DFT results

| Crystal | Space group | Functional | E_form [eV per atom] |
|---|---|---|---|
| Sr3CaF8 | I4/mmm | GGA-PBEsol | -3.95 |
| Cr6O | P-31m | GGA-PBEsol | -0.14 |
| YCu2As2 | P-3m1 | optB88-vdW | -0.61 |
| gold(III) phosphate | I-4 | RPA@r2SCAN | -1.27 |